DFT results

According to RPBE//r²SCAN+rVV10, the reaction O-H* + O-Ti(OMe)3* → (O)2Ti(OMe)2* + MeOH (later ligand exchange; following O-H* + Ti(OMe)4 → O-Ti(OMe)3* + MeOH; the grafted Ti is bonded to one O and one OH of the surface) on hydroxylated anatase TiO₂(001) surface with a terminal OH density of 4.7 nm⁻² (A = 1.28 nm² per surface cell) (remark: not checked against measurements; may be largely strain) has a ΔE_rxn (adsorbed products, before desorption) of 0.97 eV.
At the optB88-vdW//rev-vdW-DF2 level, OCFO(a) → CFO(a) + O(a) on the Cu(111) facet (remark: not checked against measurements) shows a reaction energy with each species adsorbed separately of 1.30 eV.
At the rev-vdW-DF2 level, HCN(a) → CN(a) + H(a) on the Ir(100) facet (remark: not checked against measurements) shows a reaction energy with each species adsorbed separately of 0.00 eV.
According to PBE0-D3(BJ) on r²SCAN+rVV10 geometries, the reaction In-O + H2 → In-H + H-O of one molecule with one In-O bond in amorphous InGaZnO4 (mean over 3 typical bonds) (remark: the same calculation in r2SCAN+rVV10 missed its lab check on reaction energies; a learned potential made the glass; the search is unsure in glasses with a metal; reducing the cations instead may be far more favourable) has an overall reaction energy from the free gas molecule and guest-free glass to the product (negative if downhill) of 1.11 eV.
At the r²SCAN+rVV10//rev-vdW-DF2 level, AlHF* → AlH* + F* on the Al-terminated Ni₂Al₃(10-11) surface (remark: this method puts whole depositions too far uphill) shows a reaction energy with each species adsorbed separately of -0.25 eV.
At the rev-vdW-DF2//r²SCAN+rVV10 level, the etch step (*Ge)2(*SiH)Ge• + XeF2(g) → (*Ge)2(*SiH)GeF + XeF(g) (the dangling bond taking F from XeF2) on H-terminated Si₀.₅Ge₀.₅(100)-(2×1) with one H per dimer atom (simulation cell of 1.22 nm²) (remark: not checked against measurements; one random arrangement of the alloy; other bonds change too) shows an energy of reaction from infinitely separated reactants to surface-bound products prior to desorption of -5.00 eV.
According to rev-vdW-DF2, HCOOH* → HCO* + OH* on the Mo(110) surface with 2.3 (EtCp) nm⁻² preadsorbed (in-plane cell area 1.75 nm²) (remark: not checked against measurements) has a reaction energy with each species adsorbed separately of -1.29 eV.
At the optB88-vdW//rev-vdW-DF2 level, the surface reaction HF(a) → F(a) + H(a) over Al-terminated Al₃Ta(110) precovered by F at 17.2 per nm² (in-plane cell area 1.4 nm²) (remark: not checked against measurements; the surface itself rearranges; the layer rearranges into a lower form than its reference; the layer has a lower arrangement that the search missed; may include a further rebuilding of the surface; the layer is metastable) shows a reaction energy with each species adsorbed separately of -1.10 eV.